Simulation summary

formula, space group, case, method, remark, result
non-crystalline In–Ga–Zn oxide with [In]:[Ga]:[Zn] = 1:3:6, -, "In atom (neighbours O at 2.12, 2.17, 2.19 and 2.52 Å; nearest metal Zn at 3.09 Å; 2.81 Å from the defect) with the most spin in its sphere at an O vacancy holding one H (charge 0; as H on metal; the missing O was bonded to 1 In, 1 Ga and 2 Zn; nearest metals Ga at 1.9 Å, Zn at 2.0 Å, Zn at 2.3 Å, In at 2.8 Å and Ga at 3.6 Å)", HSE06 on r2SCAN geometries, not checked against measurements; a learned potential made the glass; it may ionize in a larger cell; this method's Ga and In couplings were 30 to 70% too small in two measured radicals; the isotropic part lacks core polarization; this form is never the stable one in HSE06, Fermi contact term for ¹¹⁵In 6263 MHz; smallest-magnitude eigenvalue of the In-115 hyperfine matrix 6194 MHz; middle eigenvalue of the In-115 hyperfine matrix (ordered by magnitude) 6198 MHz; ¹¹⁵In A-tensor principal value (largest by absolute value) 6395 MHz
free-standing (111) slab of polar orthorhombic (Pca21) Hf0.5Zr0.5O2 with 5 cation layers, -, "P along c, Hf/Zr alternating planes, +P face with 1 additional O²⁻ and −P face missing 1 O²⁻ per 45 Å² cell", r2SCAN+rVV10, not checked against measurements; the k-mesh can miss a band edge, "EA (bulk band edge, positive polar face) 1.76 eV; bulk-based EA of the negatively polarized surface 1.49 eV"
hexagonal BN, -, "(O_N + B_N) complex, at the measured lattice, charge 0, spin 1/2, about C1 symmetry, nucleus: B with 1 N at 1.42 Å, 1 O at 1.53 Å and 1 B at 1.55 Å, 1.55 Å from the atom with the most spin", HSE06, in a test radical the isotropic part was over 25% off the all-electron value, isotropic ¹¹B hyperfine coupling constant -9.77 MHz; dipolar hyperfine coupling T of ¹¹B (A∥ = a_iso + 2T) 9.93 MHz
Si–H bond cleavage in Si(OH)3-H via acid hydrolysis with H3O⁺ in water, -, "with 3 extra explicit water molecules and 1 M etchant, via an associative route", LC-ωPBE-D3(BJ)/SMD//B3LYP-D4, "this method missed its lab check; probably too high, as the hydronium must stay beside the bond", "complexation free energy at 25 °C (reactant complex minus separated reactants) 30.7 kJ/mol; ΔG for forming the first intermediate, an adduct, from the separate reactants at 25 °C 68.7 kJ/mol; second-intermediate free energy referenced to the free reactants (adduct, 25 °C) 66.6 kJ/mol; Gibbs energy of the third transition state relative to the separated reactants (Si-H breaks and 2 H transfers, 25 °C) 122.7 kJ/mol"
"Pca2₁ ZrO2 with 12.5% Ga on cation sites, compensated by vacancies on 3.12% of O sites", -, "εxx = εyy = -2% referred to the polar phase's (001) plane, this phase's own lowest-energy orientation, one SQS realization, Zr28Ga4O62", PBEsol, not checked against measurements, energy difference with respect to the film in the monoclinic phase 12.9 meV per formula unit
bare Cu(110), -, "ordered monolayer of the thiol C18H38S (R-SH → RS* + ½ H2, R = octadecyl), 3.72 molecules per nm², 1 per cell", rev-vdW-DF2, not checked against measurements, substrate workfunction (WF) before SAM deposition 4.73 eV
"hydroxylated α-Al2O3(0001), with 15.3 bridging OH per nm²", -, "reaction O-H* + Al(OMe)3 → O-Al(OMe)2* + MeOH (first ligand exchange), 1.37 nm² cell", r2SCAN+rVV10, -, slab HOMO energy vs. vacuum before reaction -5.57 eV; slab LUMO energy relative to vacuum before the reaction step -0.59 eV; Δμz per cell at the TS relative to the surface before reaction (z along the outward normal) -0.24 e Å
tetragonal (P42/nmc) ZrO2 with Lu on 6.25% of the cation sites and compensating vacancies on 1.56% of the O sites, -, "clamped to the polar phase's (111) plane at +2% biaxial strain, in its own lowest orientation, one quasi-random Zr30Lu2O63 cell", PBEsol, the same calculation in r2SCAN+rVV10 missed its lab check; the tetragonal cell has distorted in this method, relative energy (polar Pca2_1 film = 0) -2.3 meV per formula unit
GaN, -, "(Be_Ga + As_N) complex, charge +1, Cs symmetry, local vibrational mode: the 3rd highest of 7, mostly of atoms other than the defect's Be, in a phonon gap", RPBE at r2SCAN's lattice, "its lab check passed, but had no case like this; the structure may be metastable in r2SCAN; the structure changed as it relaxed", harmonic wavenumber 510 cm^-1
Zn2SnO4 (P4122) doped with 3.1×10^21 cm^-3 Ce on Sn sites (25% substitution), -, "neutral dopants in a periodic supercell, undoped r2SCAN lattice parameters", r2SCAN, not checked against measurements, mean stress-free linear lattice strain 0.832 %; eigenstrain along the c axis 0.826 %; fractional change in lattice spacing normal to c if the supercell were relaxed 0.834 %; solute lattice expansion coefficient (linear strain per solute number density) 2.69 Å^3; computed lattice-strain component of ΔEg upon doping -0.103 eV
"hydroxylated m-HfO2(-111) surface with 2.3 nm⁻² terminal OH, 2.3 nm⁻² bridging OH and 2.3 nm⁻² H2O", -, "reaction O-H* + AlCl3 → O-AlCl2* + HCl (first ligand exchange), slab area 1.31 nm² per cell", RPBE//r2SCAN+rVV10, not checked against measurements; other bonds change too, "net energy change from isolated reactants to isolated products -0.87 eV; energy change on going from infinitely separated reactants to surface-bound products, before any desorb -1.06 eV; desorption energy of the gaseous byproduct 0.19 eV"
F-decorated V_N near the interface between Al2SiO5 and GaN(0001), -, "d = 0.8 Å into GaN, interface 2: N-polar GaN(000-1)/Al2SiO5", HISS, one site in one model; one charge is only metastable; includes a wider rearrangement of the stack; the same calculation in HSE06 missed its lab check, "Et − Ev (+2/+1), GaN 4.24 eV"
amorphous InGaO_x (In/Ga = 3/1), -, "O atom (bonded to 3 In; 3.31 Å from the defect) at interstitial H (charge -1; as a hydroxyl; nearest metals In at 2.5 Å, In at 2.5 Å, In at 2.6 Å, In at 2.8 Å and In at 3.2 Å)", r2SCAN, "such values missed their lab check; a learned potential made the glass; metals trap two of the electrons, and in HSE06 such forms are almost never as stable as charge +1; includes a lasting rearrangement of the glass", NQCC C_Q for ¹⁷O 4.71 MHz; asymmetry parameter of the nuclear quadrupole interaction 0.26
HiPr-amd adsorbed on Al/Cu-terminated η2-CuAl(001) (axes b < c < a), -, "HiPr-amd: N,N'-diisopropylacetamidine", RPBE//rev-vdW-DF2, the same calculation in rev-vdW-DF2 missed its lab check, "adsorption energy, with more negative values meaning stronger binding -0.18 eV; formation energy w.r.t. CH4(g) + NH3(g) + H2(g) 8.07 eV"
CH2CH(CH2)O adsorbate on Ir(100), -, -, RPBE//rev-vdW-DF2, the same calculation in rev-vdW-DF2 missed its lab check, formation energy w.r.t. CH4(g) + H2O(g) + H2(g) 3.46 eV
SnF4 (001), -, "reaction Sn(C2H5)* + 3 F* → Sn vacancy + SnF3(C2H5)(g) at a top Sn atom (originally bonded to 6 F), 1.65 nm^2 surface supercell", r2SCAN+rVV10, not checked against measurements, energy change on desorption of the etch product 4.84 eV
IrSi, No. 62, "beryllium diffusing by the vacancy mechanism, substitutional on the Si site, paired with a Si vacancy, b < a < c setting", RPBE on r2SCAN geometries, not checked against measurements; activation energies built on it missed their lab check, "migration energy along [010] 0.74 eV; upper limit on the migration energy for diffusion in all three dimensions 1.35 eV; peak energy of the highest impurity–vacancy exchange step, measured from the most strongly bound impurity–vacancy pair 0.71 eV"
the product complex of the gas-phase ligand exchange RuHCl3 + BH3 → RuH2Cl2 + BH2Cl, -, singlet, r2SCAN-D4//ωB97X-D3(BJ), not checked against measurements; a ground state's spin is unsure, relative enthalpy ΔH at 298 K (isolated reactants taken as zero) -140.5 kJ/mol
"single Pd_ad on clean W2N(001) (β-Mo2N type, tetragonal)", -, -, RPBE, "the same calculation in r2SCAN+rVV10 missed its lab check on barriers; the surface is metastable, as it has a lower form", activation energy for adatom hopping in the second easiest direction 1.331 eV
4H-SiC(000-1):H (1 H per top C), -, "etch step (*Si)CH3 → *SiH + CH2(g) (CH2 leaving; once the site has reacted with 2 H2), supercell cross-section 0.98 nm²", r2SCAN+rVV10, on the hexagonally stacked one of this polytype's two terraces, "computed electronic gap of the starting thin slab model, counting surface states 2.88 eV"
Al3Ta, No. 139, "D0₂₂ type, tensile loading along [001] superimposed on 2 GPa hydrostatic tension held fixed, remaining stresses relaxed, stress and strain referred to the hydrostatically stretched state", r2SCAN, past the first instability in r2SCAN, length of the most stretched Ta–Al bond at 30% tensile strain 3.358 Å
the reaction CH3CH2I* → C2H5* + I* on Rh(111) precovered with 2.5 Me-amd per nm², -, "1.57 nm² cell, Me-amd: N,N'-dimethylacetamidinate", rev-vdW-DF2, -, "C-I bond length in the transition state (breaking bond) 2.80 Å; ν_imag of the transition state (magnitude, slab frozen) 275 cm^-1; transition-state net Bader charge of the adsorbate -0.04 e; change in forward activation energy on including zero-point energy -0.06 eV"
reaction Al(N(CH3)2)2(acac)* → Al(N(CH3)2)2* + acac* on Al-terminated Ni2Al3(10-11), -, acac: acetylacetonate, rev-vdW-DF2, this method missed its lab check; the saddle has no imaginary mode on a rigid slab, energy barrier for the surface reaction from the adsorbed initial state 0.94 eV; saddle-point energy with respect to the gaseous reactant -2.61 eV
(100) surface of Si0.5Ge0.5 in the 2×1 reconstruction with one H at each end of every dimer, -, "etch step (*Ge)2(*SiH)Ge• + CHF3(g) → (*Ge)2(*SiH)GeF + CHF2(g) (the dangling bond taking F from CHF3), supercell cross-section 1.22 nm²", r2SCAN+rVV10, "its k-points omit Γ, so the gap may be too wide; one random arrangement of the alloy", "slab HOMO energy vs. vacuum before the reaction step -4.99 eV; lowest unoccupied level of the slab relative to the vacuum level before reaction -4.10 eV; E_HOMO of the reacted slab (E_vac = 0, any gas product removed) -5.38 eV"
tetragonal GeO2, -, "Os_Ge center, spin magnetic moments of 2 and 1 μB in charge states 0 and -1, respectively", HSE06, "such barriers missed their lab check, and real ones can be far lower", "classical barrier to electron trapping by the defect in charge state 0, from configuration-coordinate curves 0.16 eV; Marcus barrier for conduction-band electron capture by the 0 charge state 0.16 eV"
hexagonal La2O3, P-3m1, "Co on La's site, charge +2, spin 3, about Cs symmetry, nucleus: La with 7 O at 2.32 to 2.69 Å, 5.98 Å from the atom with the most spin", PBEsol on HSE06 geometries, "hardly checked against measurements for such a metal; a lower, rearranged state exists; not a gapped ground state in this method; the isotropic part lacks core polarization", ¹³⁹La isotropic hyperfine coupling constant -3.31 MHz; anisotropic HF constant b of ¹³⁹La (defined by A∥ = a + 2b) 4.33 MHz
"NH2/H-terminated AlN(10-10) (one NH2 on each surface Al, one H on each surface N)", -, "band of the Hf-N stretch of NH bonded to Al and Hf (one mode per cell) at the reacting site after the step N-H* + N-Hf(NH2)3* → (N)2Hf(NH2)2* + NH3 (earlier: HfCl4 binds at N-H and loses Cl as HCl, then NH3 replaces the grafted group's Cl with NH2, releasing HCl (three times)), supercell cross-section 0.9 nm²", PBEsol, "not checked against measurements; the product may have lower forms; less sure, as it couples to atoms that were held; rough, from few k-points", "infrared intensity per cell, sum of the two in-plane polarizations 35 km/mol"
clean Mo(110), -, "one impact of a neutral 75 eV Ar atom, perpendicular impact, aimed 0.87 Å laterally from a surface Mo atom at the very top and 0.84 Å from a deeper Mo atom 2.1 Å beneath the top, 0 K slab", r2SCAN molecular dynamics, "one trajectory, not a mean", kinetic energy of the remaining atoms at the end of the simulation (392 fs) 8.76 eV; potential energy change at the end of the simulation (392 fs) 23.24 eV; energy extracted by the damping forces emulating the rest of the solid over the whole 392 fs run 40.58 eV
InP, -, "(H_i + B_In) complex, charge +1, C3v symmetry, local vibrational mode: the 8th highest of 10, in a phonon gap", r2SCAN, "its lab check passed, but had no case like this", change in harmonic wavenumber when the defect's boron-11 atom is replaced by boron-10 1.5 cm^-1
reaction Ni(CH2CHCH2)(Cp)* → Ni(Cp)* + CH2CHCH2* on Ni/Si-terminated NiSi(111) precovered with 4.3 I per nm², -, cell cross-section 1.16 nm^2, harmonic transition-state theory on rev-vdW-DF2, "this method missed its lab check on clean surfaces' barriers; the layer rearranges into a higher form than its reference, and a lower one may exist; may be too fast, as any rise to the separated fragments isn't counted", log10(kf/s⁻¹) at 200 °C 1.2; log10(kf/s⁻¹) at 300 °C 3.3; log10(kf/s⁻¹) at 400 °C 4.8
otherwise H-terminated Ge(001)-(2×1), -, "reaction GeH2* → Ge* + H2(g) (elimination from an adsorbed fragment; the group's H leaves with one of its own H atoms) bridging neighbouring atoms of two dimers in one row (Ge and Ge), periodic surface cell, 2.56 nm²", HSE06-D3(BJ)//r2SCAN+rVV10, not checked against measurements, ΔE‡ 1.66 eV; reverse barrier height with respect to the products in their adsorbed state 1.12 eV
amorphous HfO2 on an amorphous InGaZn4O7 substrate, -, O atom (bonded to 1 Zn at 1.95 Å and 2 Hf at 2.05 to 2.16 Å; 4.1 Å from the defect's centre; at the interface) at an O vacancy with added 2 H (charge +4; 1.2 Å into the amorphous InGaZn4O7 from the interface) in a stack, r2SCAN ΔSCF on HSE06 geometries, atoms' shifts narrowly missed their lab check; one small model of the interface; includes a wider rearrangement of the stack; the passivant doesn't stay bonded at the defect, core-level O 1s binding-energy shift (relative to the mean line inside the atom's own layer without the defect) -0.17 eV